## FeCo2NiPd4 [Pm]
DFT-PBEsol results
ρ_calc: 10.65 g/cm³
mean nearest-neighbour (NN) spacing: 2.553 Å
a: 5.279 Å
lattice constant b: 2.643 Å
cell parameter along the c axis: 7.352 Å
angle β between the conventional lattice vectors a and c: 90.12 °

## open-framework Si (Si24), neutral vacancy (site 2 of 3), pure-element reservoirs, 36-atom supercell
Stillinger-Weber (force field) results
ΔEf: 4.01 eV

## T′-La2CuO4 (100) surface [I4/mmm], 4.0 Å thick
optB88-vdW results
work function Φ: 4.65 eV

## Cl1 O1 V1 [Pmmn], sheet, thickness of 2 layers
r²SCAN+rVV10 results
conduction band minimum below the vacuum level: 5.44 eV

## CuAu-ordered InGaSb2 [P-4m2]
LDA (VWN) results
computed E_gap: 0.00 eV
measured: Ga0.5In0.5Sb (alloy, F-43m): band gap 0.34 eV

## GaAl4P5 (gallium aluminum phosphide) [I-4], (100) surface plane, 8.7 Å thick
DFT-PBE results
mean nearest-neighbour (NN) spacing: 2.328 Å
height difference between the highest and lowest nuclei in the film: 7.922 Å
min. internuclear distance: 2.313 Å

## TiIrSi2 (titanium iridium silicide) [Pmn2_1]
DFT-PBE results
volume per atom: 14.3 Å3/atom

## vacancy-ordered double perovskite Cs2SnBr6 (111) surface [Fm-3m], 18.7 Å thick
HSE06@PBE results
conduction band minimum below the vacuum level: 4.46 eV

## EuO (europium oxide) [Fm-3m]
DFT-r2SCAN results
remark: doubtful: it includes the strain energy of another functional's geometry
formation energy per atom: -3.04 eV/atom
measured: formation enthalpy -589.9 kJ/mol (cubic, 298 K)

## Ba2 Bi1 Cl2 O4 Sb1 [Amm2], neutral vacant Ba site (site 1 of 2), pure-element reservoirs, 30-atom supercell
DFT-PBEsol results
ΔEf: 8.14 eV

## Mo2Si3C5 [R3m], In substituting for Si (site 3 of 3), 1 in 12
DFT-PBE results
a: 3.158 Å
cell parameter along the c axis: 40.54 Å
average bond length at the dopant site (4 nearest neighbors): 2.158 Å
change in average atomic volume: 2.093 %

## Hf4 S5 Se7 Zr2, sheet
DFT-PBEsol results
formation energy per atom: -1.43 eV/atom